Within LAK on r2SCAN geometries, a Ga atom (bonded to 5 O; 3.44 Å from the defect) at interstitial H (charge -1; as H on metal; nearest metals Ga at 1.6 Å, In at 2.0 Å, In at 3.3 Å, Ga at 3.4 Å and Ga at 3.5 Å) in amorphous In-Ga oxide (In:Ga = 1:5) (remark: such values missed their lab check; a learned potential made the glass; usually not the lowest form at this charge) is found to have a NQCC C_Q for Ga-71 of 14.6 MHz.
Within HSE06 on r2SCAN geometries, a Ga atom (bonded to 4 O and 1 H; to 4 O without the defect; 1.89 Å from the defect) at interstitial H (charge -1; as H on metal; nearest metals In at 1.8 Å, Ga at 1.9 Å, Ga at 2.6 Å, In at 2.7 Å and Ga at 3.2 Å) in a-In-Ga-O (cation ratio In:Ga = 1:2) (remark: such values missed their lab check; a learned potential made the glass; usually not the lowest form at this charge) is found to have a NQCC C_Q for Ga-71 of 21.8 MHz.
Within LAK on r2SCAN geometries, a Ga atom (bonded to 5 O; 3.66 Å from the defect) at an O vacancy holding one H (charge -1; as H on metal; the missing O was bonded to 2 Ga and 1 Zn; nearest metals Zn at 1.8 Å, Ga at 1.8 Å, Ga at 2.4 Å, Ga at 3.0 Å and Ga at 3.2 Å) in amorphous Ga-Zn oxide (Ga:Zn = 2:1) (remark: such values missed their lab check; a learned potential made the glass; it may ionize in a larger cell; metals trap two of the electrons) is found to have a NQCC C_Q for Ga-71 of 30.6 MHz.
Within LAK on r2SCAN geometries, a Ga atom (bonded to 4 O; 3.36 Å from the defect) at an O vacancy with one H 2.8 Å away (charge -1; as H on metal; the missing O was bonded to 4 In; the metals nearest to the vacant site are In at 1.7 Å, In at 2.0 Å, In at 2.2 Å, In at 2.4 Å and Ga at 3.4 Å) in amorphous In-Ga-Zn oxide (In:Ga:Zn = 3:2:1) (remark: such values missed their lab check; a learned potential made the glass; it may ionize in a larger cell; metals trap two of the electrons, and in HSE06 such forms are almost never as stable as charge +1) is found to have a NQCC C_Q for Ga-71 of 15.1 MHz.
A Ga atom (bonded to 5 O at 1.84 to 2.03 Å) in a-Ga-Zn-O (cation ratio Ga:Zn = 5:1) (defect-free, melt-quenched sample 4) was studied in HSE06 on r2SCAN geometries (remark: such values missed their lab check; a learned potential made the glass), where its NQCC C_Q for Ga-71 equals -8.9 MHz.
A Ga atom (bonded to 4 O; 3.21 Å from the defect) at an O vacancy with one H 2.1 Å away (charge -1; as H on metal; the missing O was bonded to 3 Ga; the metals nearest to the vacant site are Ga at 1.4 Å, Ga at 1.6 Å, Ga at 2.2 Å, Ga at 3.2 Å and Ga at 3.6 Å) in Ga₂O₃ (amorphous) was studied in HSE06 on r2SCAN geometries (remark: such values missed their lab check; a learned potential made the glass; metals trap two of the electrons), where its NQCC C_Q for Ga-71 equals 11.7 MHz.
A Ga atom (with a share of the trapped electrons; neighbours O at 1.90, 1.91 and 1.92 Å; nearest metal Ga at 2.55 Å; 1.57 Å from the defect) at an O vacancy (charge 0; the missing O was bonded to 2 In and 2 Ga; nearest metals Ga at 1.6 Å, Ga at 1.7 Å, In at 2.6 Å, In at 2.8 Å and Ga at 3.4 Å) in amorphous In-Ga oxide (In:Ga = 2:1) was studied in HSE06 on r2SCAN geometries (remark: such values missed their lab check; a learned potential made the glass; includes a lasting rearrangement of the glass; the sign means little, as η is near 1), where its NQCC C_Q for Ga-71 equals 13.6 MHz and its quadrupolar asymmetry equals 1.
Within r2SCAN meta-GGA, a Ga atom (neighbours O at 1.81, 1.82 and 1.88 Å; H at 1.60 Å; nearest metal Ga at 3.14 Å; 1.6 Å from the defect) at interstitial H (charge -1; as H on metal; nearest metals Ga at 1.6 Å, Zn at 1.7 Å, Zn at 2.7 Å, Ga at 2.7 Å and Ga at 3.2 Å) in a-Ga-Zn-O (cation ratio Ga:Zn = 1:1) (remark: such values missed their lab check; a learned potential made the glass; usually not the lowest form at this charge; includes a lasting rearrangement of the glass; the sign means little, as η is near 1) is found to have a NQCC C_Q for Ga-71 of 13.2 MHz and a quadrupolar asymmetry of 0.93.
Within HSE06 on r2SCAN geometries, a Ga atom (bonded to 4 O; 2.80 Å from the defect) at interstitial H (charge -1; as a hydroxyl; nearest metals In at 2.7 Å, Zn at 2.7 Å, Ga at 2.8 Å, Zn at 2.8 Å and Zn at 3.3 Å) in amorphous In-Ga-Zn-O (In:Ga:Zn = 5:1:6) (remark: such values missed their lab check; a learned potential made the glass; it may ionize in a larger cell; metals trap two of the electrons, and in HSE06 such forms are almost never as stable as charge +1) is found to have a NQCC C_Q for Ga-71 of 18.5 MHz.
Within r2SCAN meta-GGA, a Ga atom (bonded to 5 O; 2.84 Å from the defect) at an O vacancy holding one H (charge +1; as H on metal; the missing O was bonded to 1 In, 1 Ga and 1 Zn; nearest metals Ga at 2.1 Å, Zn at 2.1 Å, In at 2.7 Å, Ga at 2.7 Å and Zn at 3.1 Å) in amorphous In-Ga-Zn-O (In:Ga:Zn = 1:4:1) (remark: such values missed their lab check; a learned potential made the glass; the sign means little, as η is near 1) is found to have a NQCC C_Q for Ga-71 of -9.8 MHz and a quadrupolar asymmetry of 0.90.
A Ga atom (bonded to 4 O at 1.81 to 1.88 Å) in amorphous In-Ga oxide (In:Ga = 1:1) (defect-free, quenched sample 6) was studied in HSE06 on r2SCAN geometries (remark: such values missed their lab check; a learned potential made the glass), where its NQCC C_Q for Ga-71 equals -14.8 MHz.
A Ga atom (bonded to 4 O; 3.59 Å from the defect) at an O vacancy holding one H (charge -1; as H on metal; the missing O was bonded to 2 In and 2 Ga; nearest metals In at 1.6 Å, In at 2.1 Å, Ga at 2.2 Å, Ga at 2.3 Å and Zn at 3.4 Å) in amorphous In-Ga-Zn-O (In:Ga:Zn = 2:3:1) was studied in r2SCAN meta-GGA (remark: such values missed their lab check; a learned potential made the glass; metals trap two of the electrons, and in HSE06 such forms are almost never as stable as charge +1), where its NQCC C_Q for Ga-71 equals 13.5 MHz and its quadrupolar asymmetry equals 0.82.